DFT results

With r2SCAN molecular dynamics, we obtain for the recoil ejection of Al from the surface of bare α-Al2O3(1-102) (kick along the outward normal to the Al atom, which has 5 Al-O bonds to the surface and lies 0.41 Å below the highest atom, 1.22 nm² cell at 0 K, one trajectory after a recoil of 19.8 eV) a magnetic moment within the Al's atomic spheres (at 42.14 fs) of 0.01 μB, a magnetic moment within the Al's atomic spheres (at 51.17 fs) of 0.01 μB, a magnetic moment within the Al's atomic spheres (at 61.05 fs) of 0.01 μB, a magnetic moment within the Al's atomic spheres (at 71.77 fs) of 0.00 μB and a magnetic moment within the Al's atomic spheres (at 83.26 fs) of 0.02 μB. With r2SCAN molecular dynamics, we obtain for the recoil ejection of Al from the surface of bare Al(100) (kick along the outward normal to the Al atom, which has 8 Al-Al bonds to the surface and is outermost, 1.27 nm² cell at 0 K, one trajectory after a recoil of 4.473 eV) a magnetic moment within the Al's atomic spheres (at 83.69 fs) of 0.00 μB and a magnetic moment within the Al's atomic spheres (at 105.64 fs) of 0.00 μB.